Computed values

| Formula | Symmetry | System | Functional | Remark | Result |
|---|---|---|---|---|---|
| GaN | - | Ca at the Ga position, charge +1, spin 1, about Cs symmetry, nucleus: Ga with 4 N at 1.93 to 1.95 Å, 4.68 Å from the atom with the most spin, mean of 2 alike | DD-PBE0 on HSE06 geometries | the sign means little, as η is near 1 | C_Q(⁶⁹Ga) 5.12 MHz |
| beta-Ga2O3 | C2/m, No. 12 | vanadium at the Ga position, charge 0, spin 1, on the Ga site with 6 O at a mean 2.00 Å, about Cs symmetry, nucleus: Ga with 4 O at 1.83 to 1.86 Å, 3.43 Å from the atom with the most spin, mean of 2 alike | r2SCAN on HSE06 geometries | - | C_Q(⁶⁹Ga) 14.7 MHz; spin density integrated over the atom's Voronoi cell 0.001 electrons |